Computed values

At the PBEsol level, CsRbSrS₂O₈ (R3m, rhombohedral) shows a CBM effective mass of 0.47 m_0.

At the MACE-MPA-0 (machine-learned potential) level, the Pd-Cu compound PdCu₂ (C2/m, monoclinic) (+2.4% strain along the [100] axis, no transverse cell relaxation) (remark: without LO-TO splitting) shows a highest-frequency Γ mode without LO–TO splitting of 210 cm^-1.

According to PBEsol, TiPt3 (I4/mmm) has a mean density of states in a window of roughly ±0.2 eV centred on E_F of 0.608 states/eV per atom and a ⟨v_F⟩ of 3.429 10⁵ m/s.

At the HSE06 level, Mg₄SSe₂Te (P-4m2, tetragonal) ([110] axis strained uniaxially by +0.8%) shows a computed band gap of 2.85 eV.

At the r²SCAN level, the Zr-Ir-Co-Al compound ZrIrCoAl (F-43m, cubic) (-1.2% equibiaxial strain in (001)) shows a density of 10.27 g cm⁻³, an average nearest-neighbor distance ⟨d_NN⟩ of 2.687 angstrom, a shortest Ir–neighbor distance in the first coordination shell of 2.687 angstrom, a d_max from Ir to its first coordination shell of 2.687 angstrom and a lattice strain perpendicular to the (001) planes of 1.293 %.

According to r²SCAN, Zn₄SSe₃ (P3m1, trigonal) has a formation energy per atom of -0.87 eV per atom.

According to r²SCAN, the Ba-Mg-Al compound BaMgAl₃ (I-4m2, tetragonal) (cell parameters taken from BaMgGa₃) has a phonon-limited basal-plane resistivity at 300 K of 16.78 uOhm cm, a phonon contribution to the c-axis resistivity at 300 K of 33.99 uOhm cm, an e-ph coupling constant of 0.291 and an electronic mean free path ℓ at 300 K of 11.39 nm.

According to LDA, Hf3C2O (P-3m1) has a formation energy per atom of -1.73 eV per atom.